First-principles data

orthorhombic Sn₂Au₂CuIn (Immm) was studied in DFT (LDA) (remark: doubtful: it includes the strain energy of another functional's geometry), where its formation energy equals -0.10 eV atom⁻¹.
Within DFT-r2SCAN, C15 V₂Ta (Fd3̄m) (remark: doubtful: it includes the strain energy of another functional's geometry) is found to have a formation energy of -0.12 eV atom⁻¹.
ZrTiS4 (P21212) was studied in r2SCAN+rVV10, where its formation energy equals -1.62 eV atom⁻¹.
trigonal Pt₃SSe₅ (P3m1) was studied in DFT-PBEsol (remark: doubtful: it includes the strain energy of another functional's geometry), where its formation energy equals -0.40 eV atom⁻¹.
Within PET-OMat-S+D3(BJ) (machine-learned potential), YAgSeTe (R3m) is found to have a formation energy of -1.02 eV atom⁻¹.
Within SevenNet-l3i5 (machine-learned potential), trigonal ZnMgSe₂ (P3m1) is found to have a formation energy of -0.97 eV atom⁻¹.
A two-dimensional structure of Mo₂WS₆ was studied in DFT-PBEsol, where its formation energy equals -0.96 eV atom⁻¹.
monoclinic Ti₂Cd₂P₃Cl₃ (C2/m) was studied in PBE+D3(BJ), where its formation energy equals -0.65 eV atom⁻¹.
Within MS2, Y2AlBN4 (Pm) (remark: doubtful: it includes the strain energy of another functional's geometry) is found to have a formation energy of -1.22 eV atom⁻¹.
Within DFT (LDA), monoclinic GaSc₂N₃ (C2/m) (remark: doubtful: it includes the strain energy of another functional's geometry) is found to have a formation energy of -1.65 eV atom⁻¹.
Within DFT-PBE, trigonal Ni₃MoTaBe (P3̄m1) is found to have a formation energy of -0.24 eV atom⁻¹.
orthorhombic MoW₃GeSi₇ (Pmm2) was studied in optB88-vdW, where its formation energy equals -0.09 eV atom⁻¹.
monoclinic Sn₂OF₅ (C2/m) was studied in SevenNet-l3i5 (machine-learned potential), where its formation energy equals -2.32 eV atom⁻¹.
Within WC, orthorhombic HgMgSeTe (Pmm2) (remark: doubtful: it includes the strain energy of another functional's geometry) is found to have a formation energy of -0.57 eV atom⁻¹.
Within DFT-r2SCAN, monoclinic Pd₄ZrCaP₄ (C2/m) is found to have a formation energy of -0.82 eV atom⁻¹.
Within DFT-PBEsol, TaSiC2 (P63mc) is found to have a formation energy of 0.11 eV atom⁻¹.